First-principles data

We ran HSE06 on the complex formed by P at the Si position and a vacant Si site in zincblende CSi (lowest-energy configuration for each charge state) (remark: the spin is unsure; not checked against measurements) and found that its lowest principal value of the elastic dipole (positive if it expands the crystal) (charge 0) is -1.5 eV, its middle principal value of the elastic dipole (positive if it expands the crystal) (charge 0) is -0.8 eV and its highest principal value of the elastic dipole (positive if it expands the crystal) (charge 0) is 1.2 eV.